Task: estimate the GGA-PBEsol result for NiPt2PdSiGe (space group P3m1) (superlattice with a 2 + 2 repeat).
Answer: density of electronic states g(E) within roughly 0.4 eV on either side of the Fermi level 0.339 states/eV per atom

Q: What does MACE-MPA-0 (machine-learned potential) give for Ni5Cu5Ti2 (space group Pmmm) (superlattice with a 1 + 1 repeat)?
A: The formation energy is -0.18 eV atom⁻¹.

Task: estimate the SevenNet-l3i5 (machine-learned potential) result for RhIrSrB2 (space group F222) (superlattice with a 1 + 1 repeat).
Answer: volume per atom 15.6 Å^3/atom

Task: estimate the r²SCAN result for Zn2NaCsAsP (space group Pm) (superlattice with a 2 + 2 repeat).
Answer: hole effective mass mh* harmonically averaged over directions 0.444 m_0

Task: estimate the r²SCAN result for bismuth oxide (space group P-3m1).
Answer: single-crystal elastic constant C44 46.72 GPa, Poisson's ratio νH in the Hill approximation 0.387, polycrystalline P-wave velocity 4.114 km/s, polycrystalline transverse sound velocity 1.770 km/s and elastic Debye temperature θD 239.5 K
In the lab, Bi2O3 (α, P21/c) shows a Debye temperature of 316 K.

Q: What does MACE-MPA-0 (machine-learned potential) give for La4PTeSe2 (space group P2/m)?
A: The volume per atom is 29.6 Å^3/atom.

Q: What does GGA-PBEsol give for MnCoZn2 (space group P4/mmm)?
A: The bulk modulus B is 144 GPa.

Q: What does GGA-PBEsol give for AlB2-type zirconium diboride?
A: The bulk modulus B is 251 GPa.
Measurements on ZrB2 (P6/mmm) find a bulk modulus of 218 GPa.

Task: estimate the GGA-PBEsol result for Ga2PAs (space group Cm).
Answer: formation energy -0.34 eV atom⁻¹

Task: estimate the MS2 result for AlMn3Cr2 (space group P4/mmm) (remark: doubtful: it includes the strain energy of another functional's geometry).
Answer: formation energy -0.08 eV atom⁻¹

Task: estimate the PBEsol+DMFT result for B2 GaNi.
Answer: largest screened d-shell local moment in the paramagnetic phase 0.039 μ_B, highest instantaneous on-site magnetic moment of the d electrons 0.955 μ_B and m*/m_band 1.194

Q: What does HSE give for Ge2AsP (space group Amm2) (superlattice with a 3 + 3 repeat)?
A: The theoretical electronic band gap is 0.00 eV.